Calculated properties

| formula | symmetry | theory | result |
|---|---|---|---|
| monoclinic Cr₂PdNa₃Se₆ | C2/m | r2SCAN | mean Bader basin volume (Na) 9.5 Å³; mean Bader basin volume (Pd) 16.4 Å³; mean Bader basin volume (Cr) 10.9 Å³; mean Bader basin volume (Se) 30.8 Å³ |
| KNa2AlP2 | Ibam | r2SCAN+rVV10 | quadrupole coupling size (Na) 5.02 MHz; highest NQR line (Na) 2.55 MHz; field gradient Vzz (Al) -0.063 ×10²¹ V/m²; field gradient's asymmetry (Al) 0.53; quadrupole coupling size (Al) 0.223 MHz; highest NQR line (Al) 0.064 MHz |
| orthorhombic ZrSbSe | Immm | r2SCAN | states at the Fermi level per eV per atom of its element (Zr 4d) 0.28; states at the Fermi level per eV per atom of its element (Sb 5s) 0.005; states at the Fermi level per eV per atom of its element (Sb 5p) 0.15; states at the Fermi level per eV per atom of its element (Se 4p) 0.070 |
| Ba2UCd2As4 | C2/m | r2SCAN+rVV10 | states at the Fermi level 0.21 per eV per atom |
| orthorhombic FeCrNb | Amm2 | r2SCAN | states at the Fermi level 0.78 per eV per atom |
| orthorhombic Al₃RhScY₂Si₂ | Amm2 | r2SCAN | shear modulus 80.2 GPa; Young's modulus 193 GPa; Poisson ratio 0.20; density 4.61 g/cm³; hydrostatic bulk modulus 108 GPa; universal anisotropy index 0.27 |
| triclinic V₄MnO₁₂ | P1 | r2SCAN+U shifted to the HSE06 gap | refractive index at long wavelengths 2.53; electronic permittivity 6.41; refractive index at 589 nm 2.70; birefringence at long wavelengths 0.236; birefringence at 589 nm 0.289; Abbe number 11 |
| monoclinic In₄Sr₃Ge₂ | C2/m | r2SCAN | elastic constant (C46) 2.2 GPa |
| rhombohedral Hg₃YCs₂F₁₂ | R-3m | r2SCAN | electrons per atom (filled shells, Cs 5p) 6.0; band centre from the Fermi level (filled shells, Cs 5p) -6.06 eV; electrons per atom (filled shells, Y 4d) 1.0; band centre from the Fermi level (filled shells, Y 4d) -2.84 eV; electrons per atom (filled shells, Hg 5d) 9.8; band centre from the Fermi level (filled shells, Hg 5d) -4.37 eV |
| Y2Ni2Au | P4/mbm | r2SCAN | states at Fermi level with spin-orbit coupling 0.69 per eV per atom |
| monoclinic Al₄Ga₃Nb₂ | C2/m | r2SCAN | energy of formation -0.31 eV per atom |
| Ba2SrPt4Sb3 | P-4m2 | r2SCAN+rVV10 | colour CIELAB (L*) 72; colour CIELAB (a*) 4; colour CIELAB (b*) 6; colour CIELAB (C*) 7 |
| trigonal Zr₄CSb₂As | P-3m1 | r2SCAN | plasma frequency 3.16 eV; rms Fermi velocity 4.00 ×10⁵ m/s; resistivity times mean free path 20.5 ×10⁻¹⁶ Ω m²; lowest plasma frequency 2.79 eV; highest plasma frequency 3.33 eV; resistivity times mean free path along best axis 18.5 ×10⁻¹⁶ Ω m² |
| orthorhombic GaCo₂Y₂ | Cmmm | r2SCAN | electrons per atom (filled shells, Ga 4p) 2.4; band centre from the Fermi level (filled shells, Ga 4p) -1.85 eV |
| monoclinic Ga₄CaO₇ | C2/c | r2SCAN | electrons per atom (filled shells, Ga 4s) 0.5; band centre from the valence band top (filled shells, Ga 4s) -5.46 eV; electrons per atom (filled shells, Ga 4p) 0.7; band centre from the valence band top (filled shells, Ga 4p) -3.13 eV; electrons per atom (filled shells, O 2p) 5.0; band centre from the valence band top (filled shells, O 2p) -2.08 eV |
| monoclinic TiCuAgTe₃ | C2/m | r2SCAN+rVV10 | electrons per atom (filled shells, Ag 4d) 9.8; band centre from the valence band top (filled shells, Ag 4d) -4.79 eV; electrons per atom (filled shells, Cu 3d) 9.8; band centre from the valence band top (filled shells, Cu 3d) -2.95 eV; electrons per atom (filled shells, Ti 3d) 2.8; band centre from the valence band top (filled shells, Ti 3d) -2.18 eV |
| tetragonal SnAlCu₂La | P4/nmm | r2SCAN | resistivity times mean free path along worst axis 21.0 ×10⁻¹⁶ Ω m² |
| NaCoCl4 | P-1 | r2SCAN+U | mean electron mass 14.00 electron masses |
| monoclinic Pt₂GeO₆ | C2/m | r2SCAN+rVV10 | bulk modulus 92 GPa |
| tetragonal InLa₂SrO | P4/mmm | r2SCAN+rVV10 | reflectance (450 nm) 51 %; reflectance (550 nm) 52 %; reflectance (633 nm) 57 %; reflectance (650 nm) 57 % |
| Ca2Cu2Zn | C2/c | r2SCAN | quadrupole coupling size (Cu) 26.4 MHz; highest NQR line (Cu) 13.7 MHz; field gradient Vzz (Zn) -1.96 ×10²¹ V/m²; field gradient's asymmetry (Zn) 0.70; quadrupole coupling size (Zn) 5.77 MHz; highest NQR line (Zn) 1.60 MHz |
| monoclinic NiRb₂HCl₆ | C2/m | r2SCAN+U+rVV10 | electrons per atom (filled shells, Cl 3p) 5.5; band centre from the valence band top (filled shells, Cl 3p) -1.38 eV |
| NaIn3I8 | C2/m | r2SCAN+rVV10 | energy of formation -0.70 eV per atom |
| trigonal Zn₈AgMg₃ | P3m1 | r2SCAN | volume 15.7 Å³ per atom |